Calculated properties

Within SOGGA11, SrAgZn$_{2}$Ga in Imm2 is found to have a D(E) averaged from about 0.2 eV below to about 0.2 eV above E$_{F}$ of 0.510 states/eV per atom.

BaAgSi$_{3}$ in I4mm was studied in OFR2, where its D(E) averaged from about 0.2 eV below to about 0.2 eV above E$_{F}$ equals 0.224 states/eV per atom.

Within hybrid DFT (HSE06), Rh2IrSb in I4/mmm (on the lattice of Rh2CoSb) is found to have a D(E) averaged from about 0.2 eV below to about 0.2 eV above E$_{F}$ of 0.912 states/eV per atom and an average electron speed at the Fermi level of 2.751 10⁵ m/s.

GaWCN in P3m1 (on the lattice of AlWCN) was studied in MS2, where its D(E) averaged from about 0.2 eV below to about 0.2 eV above E$_{F}$ equals 0.226 states/eV per atom and its average electron speed at the Fermi level equals 4.672 10⁵ m/s.

Within r2SCAN+D3(BJ)-ATM, Ta2Ti3N5 in P-6m2 (on the lattice of Ta2W3N5) is found to have a D(E) averaged from about 0.2 eV below to about 0.2 eV above E$_{F}$ of 0.275 states/eV per atom, a spin polarization around the Fermi energy of -72.13 % and a largest local magnetic moment (spin contribution) of 0.598 μB.

BaScAl in P4/nmm was studied in HISS, where its D(E) averaged from about 0.2 eV below to about 0.2 eV above E$_{F}$ equals 0.228 states/eV per atom.

Cu$_{2}$Ga$_{2}$Al in P$\bar{3}$m1 was studied in rSCAN, where its D(E) averaged from about 0.2 eV below to about 0.2 eV above E$_{F}$ equals 0.328 states/eV per atom.

Within HSE12s, TiNiCuAl in F$\bar{4}$3m (+1% biaxial strain in the (001) plane) is found to have a D(E) averaged from about 0.2 eV below to about 0.2 eV above E$_{F}$ of 0.349 states/eV per atom, an average electron speed at the Fermi level of 4.462 10⁵ m/s, a ΔE vs. the undeformed cell of 1.272 meV per atom and an average in-plane stress (tensile positive) of 1.683 GPa.

TiMo$_{7}$ in P4/mmm (-3% biaxial strain in the (001) plane, other dimensions held) was studied in WC, where its D(E) averaged from about 0.2 eV below to about 0.2 eV above E$_{F}$ equals 0.486 states/eV per atom.

Y$_{2}$Au$_{2}$In in Cmmm was studied in DFT (PBEsol), where its D(E) averaged from about 0.2 eV below to about 0.2 eV above E$_{F}$ equals 0.639 states/eV per atom, its G$_{H}$ equals 32.49 GPa, its E$_{Hill}$ equals 85.73 GPa, its Poisson's ratio (Voigt–Reuss–Hill average) equals 0.319, its polycrystalline P-wave velocity equals 3.504 km s⁻¹ and its polycrystalline shear wave velocity equals 1.805 km s⁻¹.

Within MS-PBEl, Mg$_{2}$Cu$_{3}$As in R$\bar{3}$m is found to have a D(E) averaged from about 0.2 eV below to about 0.2 eV above E$_{F}$ of 0.262 states/eV per atom.

Within AM05, Heusler YPd$_{2}$Sn (at 2.5 GPa) is found to have a D(E) averaged from about 0.2 eV below to about 0.2 eV above E$_{F}$ of 0.507 states/eV per atom and an average electron speed at the Fermi level of 5.067 10⁵ m/s.